First-principles data

Calculations on δ-TaNO (ε_biax = -1.5% in the (001) plane) with DFT-PBEsol yield an energy relative to the unstrained cell of 6.533 meV/atom and a mean in-plane stress, positive in tension of -5.201 GPa.

Calculations on In₄NPAs₂ (R3m, #160) (uniaxial strain ∥ [11̄00]: +2%) with SevenNet-0 (machine-learned potential) yield an energy relative to the unstrained cell of 1.654 meV/atom and a uniaxial stress, positive in tension of 1.054 GPa.

Calculations on Al₂GaP₂As (I4̄m2, #119) (ε_biax = +4.5% in the (001) plane) with PET-OMAD-S (machine-learned potential) yield an energy relative to the unstrained cell of 27.38 meV/atom and a mean in-plane stress, positive in tension of 4.464 GPa.

Calculations on CuGa2AsS2 (I-4m2) (-2% uniaxial strain along [100]) with PET-MAD-S 1.6+D3(BJ) (machine-learned potential) yield an energy relative to the unstrained cell of 2.700 meV/atom and a uniaxial stress, positive in tension of -2.143 GPa.

With DFT (r2SCAN), we obtain for ScMgNO (P4/mmm, #123) (uniaxial strain ∥ [001]: +1.2%) an energy relative to the unstrained cell of 1.344 meV/atom and a uniaxial stress, positive in tension of 3.524 GPa.

With mBEEF, we obtain for pyrite-type CdO₂ (ε_biax = -3.6% in the (110) plane) an energy relative to the unstrained cell of 17.81 meV/atom and a mean in-plane stress, positive in tension of -5.856 GPa.

With PET-OMAD-S (machine-learned potential), we obtain for CuSrO₂ (Cmcm, #63) (ε_biax = -1% in the (010) plane) an energy relative to the unstrained cell of 1.406 meV/atom and a mean in-plane stress, positive in tension of -1.613 GPa.

With PET-OMAD-S+D3(BJ) (machine-learned potential), we obtain for GaAlSb2 (P3m1) (+2% uniaxial strain along [0001], other dimensions held) an energy relative to the unstrained cell of 3.533 meV/atom and a uniaxial stress, positive in tension of 2.025 GPa.